At the r2SCAN+U level, Na₆Cu₃Ti₂GeO₁₂ in P-1 (remark: the magnetic order is undecided) shows a net spin moment of 0.12 Bohr magnetons per atom.
At the HSE06 level, CuCrTiS₄ in P4₁22 shows a calculated band-gap energy of 0.62 eV.
At the PBEsol level, GaHf₂NbO₈ in I-42m shows a volume of 10.5 Å³ per atom.
According to r2SCAN, a (331)-oriented ScTiPd₆ surface in Fm-3m has an E_surf of 1.96 J/m^2.